DFT results

When SrCuH₄ (I4/mcm, No. 140) is calculated with hybrid DFT (HSE06), the calculated electronic band gap is 0.0 eV.
When Ca₂GaSn (Amm2, No. 38) is calculated with DFT (PBEsol), the density of states within about 0.2 eV of the Fermi energy is 0.336 states/eV per atom, the mean magnitude of the group velocity on the Fermi surface is 4.288 10⁵ m/s, the direction-averaged Drude plasma frequency is 2.493 eV and the (ρλ)_avg over directions is 38.86 10⁻¹⁶ Ω m².
Measurements on H4ZnO2Br2 (phase not stated) find a formation enthalpy of -224 kcal/mol (298.15 K). When H₄ZnO₂Br₂ (C2/m, No. 12) is calculated with DFT (PBEsol), the heat of formation is -1.0 eV/atom.
When ordered CdBr₁.₅Cl₁.₅ (C2, No. 5) (at 1.5 GPa) is calculated with hybrid DFT (HSE06), the calculated electronic band gap is 3.6 eV.
We ran DFT (r2SCAN) on Ti₄As₅ (I4/m, No. 87) and found that its density is 5.612 g/cc, its mean NN distance is 2.549 Å, its a is 8.072 Å, its c-axis lattice parameter is 5.142 Å and its average distance from the As site to the atoms in its nearest-neighbour shell is 2.573 Å.
When ScRh₂NiB (P4/mmm, No. 123) is calculated with MACE-MPA-0 (machine-learned potential), the lowest q = 0 optical phonon frequency ν_opt (minus sign if imaginary) is 100.9 cm-1.
When Rb₂Na₂ThO₄ (C2/m, No. 12) is calculated with DFT (PBEsol), the heat of formation is -2.1 eV/atom.
When GeSi₂C₃ (P3m1, No. 156) (lattice fixed to that of TiSi₂C₃) is calculated with hybrid DFT (HSE06), the calculated lowest direct bandgap is 4.032 eV.
When normal spinel magnesium indium oxide is calculated with DFT (r2SCAN), the Γ-point frequency of the computational cell's topmost phonon branch is 595.9 cm-1.
When HgBe2S2Se (R3m) is calculated with hybrid DFT (HSE06), the heat of formation is -0.7 eV/atom.
We ran SCAN on PbB₂Se₂S₂ (C2, No. 5) (remark: doubtful) and found that its directionally averaged hole effective mass (harmonic mean) is 0.562 m₀.
When MgZn₂As₂ (P3̄m1, No. 164) is calculated with PBEsol+D3(BJ), the heat of formation is -0.3 eV/atom.
When Sc₂Pt₂Zn (C2/m, No. 12) is calculated with r²SCAN+SOC, the density of states within about 0.4 eV of the Fermi energy is 0.583 states/eV per atom.
When FeCo₂PtN (P4/mmm, No. 123) is calculated with DFT (PBEsol), the S-wave velocity of the polycrystalline material is 3.204 km/s and the Debye characteristic temperature from elastic data is 483.6 K.
When CaFCl (R3̄m, No. 166) is calculated with r²SCAN+D3(BJ), the calculated electronic band gap is 6.3 eV.
When Si₄CGe₃ (Amm2, No. 38) is calculated with PET-OMAD-S (machine-learned potential), the lowest q = 0 optical phonon frequency ν_opt (minus sign if imaginary) is 75.93 cm-1.
When Sr₂TaNO₃ (Cmcm, No. 63) is calculated with hybrid DFT (HSE06), the lowest q = 0 optical phonon frequency ν_opt (minus sign if imaginary) is -71.01 cm-1.
When Ag₂WSe₄ (I4̄2m, No. 121) is calculated with DFT (LDA), the directionally averaged hole effective mass (harmonic mean) is 0.637 m₀.
When K₂Ba₂BiSb (P4̄m2, No. 115) (-2.25% isotropic strain within the (100) plane) is calculated with DFT (r2SCAN), the volume is 47 Å³ per atom.
When AuCu₂Ag (Pmmm, No. 47) is calculated with DFT (PBEsol), the mean magnitude of the group velocity on the Fermi surface is 10.20 10⁵ m/s, the modulus of rigidity (Hill average) is 40.28 GPa, the E_VRH is 111.1 GPa, the direction-averaged Drude plasma frequency is 7.963 eV, the (ρλ)_avg over directions is 8.594 10⁻¹⁶ Ω m² and the Poisson's ratio (Voigt–Reuss–Hill average) is 0.380.
We ran r²SCAN+D3(BJ)-ATM on MgY₂SiO₆ (I4/m, No. 87) and found that its CBM effective mass is 0.65 m₀.
We ran HSEsol on Ag₃In₂I₅ (C2/m, No. 12) and found that its calculated electronic band gap is 1.9 eV.
We ran DFT (r2SCAN) on PbCd4SeTe4 (I4/mmm) (on the lattice of PbSn4SeTe4) and found that its density of states within about 0.2 eV of the Fermi energy is 0.342 states/eV per atom.
We ran DFT (r2SCAN) on Ti₂CoAl₃ (P4/mmm, No. 123) and found that its density is 4.520 g/cc, its mean NN distance is 2.627 Å, its a is 2.811 Å, its c-axis lattice parameter is 10.96 Å and its mean distance between the titanium site and the 12 closest atoms is 2.830 Å.